Simulation summary

tetragonal SrTiO3 (I4/mcm), -2% biaxial strain in the (001) plane
functional: DFT (PBEsol)
out-of-plane strain normal to (001): 1.510 %

ZrTi₂SnS₈ (P3m1, No. 156)
functional: r²SCAN+rVV10
formation energy from the elements: -1.4 eV atom⁻¹

Lu2O3 (R-3c)
functional: rSCAN
CBM effective mass: 0.41 m_0

C₁₄H₁₄NiO₁₆ (P-1, No. 2)
functional: DFT (r2SCAN)
theoretical Eg: 1.9 eV

HfZrGeO₆ (P3m1, No. 156)
functional: DFT (r2SCAN)
CBM effective mass: 1.25 m_0

Ba₄SbTe₂I (I4/mmm, No. 139)
functional: DFT (r2SCAN)
θD from elastic constants: 168.3 K

CsKGe2As2 (P3m1)
functional: rSCAN
CBM effective mass: 0.19 m_0

BaRhO₆I (P312, No. 149)
functional: AM05
remark: doubtful: it includes the strain energy of another functional's geometry
formation energy from the elements: -1.2 eV atom⁻¹

Ca₂Zn₄AlSn₃ (C222, No. 21)
functional: hybrid DFT (HSE06)
remark: doubtful
density of states within about 0.2 eV of the Fermi energy: 0.187 states/eV per atom

ruthenium tetroxide (RuO₄) (C2/c, No. 15), +1.5% uniaxial strain along [100]
functional: DFT (LDA)
theoretical Eg (direct): 2.435 eV

CS2 (Cmce), at 1.5 GPa
functional: DD-r²SCANH
theoretical Eg: 4.8 eV

Ba₂Ag₂ZrSe₄S (Cm, No. 8)
functional: hybrid DFT (HSE06)
theoretical Eg: 0.9 eV

LaMnGe (P4/nmm, No. 129), -1% uniaxial strain along [001]
functional: DFT (LDA)
total magnetic moment per atom: 0.5 μ_B/atom

Fe3CoPt2Ni2 (Pmmm)
functional: DFT (PBEsol)
density of states within about 0.2 eV of the Fermi energy: 0.777 states/eV per atom
spin polarization near the Fermi level: -40.41 %
maximum local spin moment: 2.791 μB

ScRe5 (C2/m)
functional: DFT (PBEsol)
remark: without LO-TO splitting
highest optical phonon frequency at Γ: 319 cm⁻¹

LaMg₂Si₂ (P-3m1, No. 164)
functional: BEEF-vdW
V/N: 25 Å³/atom